crystal	symmetry	case	theory	surface energy [J/m²]
TiNb$_{2}$N$_{3}$	Cmcm, #63	(010) slab, 7.6 Å thick	r²SCAN	2.22